Calculated properties

DFT-PBEsol gives the band of the Si-Si stretch of SiH3 bonded to Si (mixed with the Si-Si stretch of SiH2 bonded to two Si; motion of the slab's own bonds; one mode per cell) at the reacting site after the step Si2H6(g) → Si2H5* + H* (at an adatom and the nearest rest atom (bare Si and bare Si)) on clean Si(111)-2×2 with adatoms (A_cell = 1.5 nm²) (remark: the product may have lower forms) an average length of the stretching bonds of 2.341 angstrom.
r²SCAN+rVV10 gives the band of the C-C stretch of CH3 bonded to C (mixed with the wag of CH2 bonded to C and Si; one mode per cell) at the reacting site after the step O-H* + Si(nPr)Cl3 → O-Si(nPr)Cl2* + HCl on a-SiO2 with 4.1 surface OH sites per nm² (A_cell = 1.5 nm²) (remark: one small patch, and a learned potential made the glass; the product may have lower forms) an average length of the stretching bonds of 1.523 angstrom, a longitudinal interatomic force constant (Cartesian IFC) of the bond of 18.4 eV/Å² and a share of the assigned vibration in the band of 57 %.
DFT-PBEsol gives the band of the N-H stretch of weakly hydrogen-bonded NH2 bonded to Hf and Si (the lower in wavenumber of 2 such; one mode per cell) at the reacting site after the step N-HfCl3* + NH3 → N-HfCl2(NH2)* + HCl (earlier: HfCl4 binds at N-H and loses Cl as HCl) on β-Si3N4(0001) with 6.0 NH2 and 6.0 NH per nm² (1.5 nm² cell) (remark: the product may have lower forms) an average length of the stretching bonds of 1.036 angstrom.
DFT-PBEsol predicts that the band of the C-H stretch of CH3 bonded to O (one mode per cell) at the reacting site after the step O-H* + Hf(MeCp)2Me(OMe) → O-Hf(MeCp)2(OMe)* + CH4 on hydroxylated α-Al2O3(0001) slab bearing 15.3 bridging OH per square nanometer of surface (A_cell = 1.4 nm²) (remark: the product may have lower forms) has an average length of the stretching bonds of 1.109 angstrom.
DFT-PBEsol predicts that the band of the antisymmetric Mo-C stretch of C bonded to Mo and O (mixed with the skeletal bend at Mo bonded to five C and O; skeletal bend at C bonded to Mo and O; the lower in wavenumber of 2 such; one mode per cell) at the reacting site after the step Mo(CO)6 → Mo(CO)5* + CO on hydroxylated (-111) surface of monoclinic HfO2 with 2.3 terminal OH/nm² and 2.3 bridging OH/nm² (A_cell = 1.3 nm²) (remark: the product may have lower forms) has an average length of the stretching bonds of 2.044 angstrom.
rev-vdW-DF2 predicts that the band of the antisymmetric C-H stretch of CH3 bonded to three Ru (one mode per cell) at the reacting site before the step Me* + H* → CH4 (earlier: CH4 dissociates at a bond to H) on pristine Ru(0001) slab (A_cell = 1.0 nm²) has an average length of the stretching bonds of 1.130 angstrom.
DFT-PBEsol predicts that the band of the Ge-P stretch of PH2 bonded to Ge (mixed with the motion of the slab's own bonds; one mode per cell) at the reacting site after the step PH3(g) → PH2* + H* (at two bonded surface atoms (bare Ge and bare Ge)) on otherwise H-saturated Ge(110) surface (A_cell = 1.4 nm²) (remark: the product may have lower forms) has an average length of the stretching bonds of 2.339 angstrom.
rev-vdW-DF2 predicts that the band of the symmetric Mo-O stretch of O bonded to Mo (one mode per cell) at the reacting site after the step C-H* + MoO2Cl2 → C-MoO2Cl* + HCl on (111)-oriented diamond with hydrogen termination (one H per topmost C) (A_cell = 0.9 nm²) (remark: the product may have lower forms) has an average length of the stretching bonds of 1.695 angstrom.